Calculated properties

| Compound | Symmetry | Case | Functional | B off-centering distance d_off [Å] |
|---|---|---|---|---|
| α-gallia | - | boron substitutional on gallium (B_Ga), charge state 0, optimized geometry with off-center B | r²SCAN | 0.84 |
| wurtzite beryllium monoxide | P63mc | boron substitutional on beryllium (B_Be), charge state -1, B relaxed off-center | r²SCAN | 0.79 |
| 3C-carborundum | F-43m | boron substitutional on carbon (B_C), q = -1 | r²SCAN | 0.00 |